Simulation summary

With PET-MAD-S 1.6 (machine-learned potential), we obtain for Ge2NbSi2Ti (F222) a lowest zone-center optical phonon frequency (negative if imaginary) of 125.1 1/cm.

With r2SCAN meta-GGA, we obtain for GaAl2B2As5 (Imm2) (-3% uniaxial strain along [100], other dimensions held) a lowest zone-center optical phonon frequency (negative if imaginary) of 70.56 1/cm.